Simulation summary

B$_{2}$AsP (space group Pmc2$_{1}$, No. 26) | HSE06 (remark: doubtful: it includes the strain energy of another functional's geometry) | energy relative to the composition-weighted average of BP and BAs in their P63mc forms 8.715 meV atom⁻¹